First-principles data

compound & method & remark & result \\
\hline
amorphous 5Li2O-95GeO2 (mol%) & r²SCAN+rVV10 & a learned potential made the glass; the cells have voids & average Ge Born effective charge Z* 3.25 e; average Li Born effective charge Z* 1.08 e; average O Born effective charge Z* -1.64 e \\
amorphous 61HfO2·39BaO & r²SCAN+rVV10 & a learned potential made the glass & average Ba Born effective charge Z* 2.77 e; average Hf Born effective charge Z* 4.53 e; average O Born effective charge Z* -2.39 e \\
amorphous Si0.81Mg0.19O0.417N0.929 & r²SCAN+rVV10 & a learned potential made the glass & average Mg Born effective charge Z* 2.10 e; average N Born effective charge Z* -2.33 e; average O Born effective charge Z* -1.98 e; average Si Born effective charge Z* 3.19 e \\
amorphous Ga70Si30 oxide & r²SCAN+rVV10 & a learned potential made the glass & average Ga Born effective charge Z* 2.89 e; average O Born effective charge Z* -1.82 e; average Si Born effective charge Z* 3.27 e \\
amorphous Si0.54Al0.24Y0.22O1.332N0.292 & r²SCAN+rVV10 & a learned potential made the glass & average Al Born effective charge Z* 2.74 e; average N Born effective charge Z* -2.19 e; average O Born effective charge Z* -1.90 e; average Si Born effective charge Z* 3.17 e; average Y Born effective charge Z* 3.59 e \\
amorphous Ge30Te34Se36 & r²SCAN+rVV10 & a learned potential made the glass & average Ge Born effective charge Z* 2.33 e; average Se Born effective charge Z* -1.57 e; average Te Born effective charge Z* -0.39 e \\
amorphous Si65Na30B5 oxide & r²SCAN+rVV10 & a learned potential made the glass & average B Born effective charge Z* 2.08 e; average Na Born effective charge Z* 1.07 e; average O Born effective charge Z* -1.61 e; average Si Born effective charge Z* 3.12 e \\
amorphous 70.2Al2O3·24.6MgO·5.3Ta2O5 & r²SCAN+rVV10 & a learned potential made the glass & average Al Born effective charge Z* 2.74 e; average Mg Born effective charge Z* 2.07 e; average O Born effective charge Z* -1.86 e; average Ta Born effective charge Z* 4.85 e \\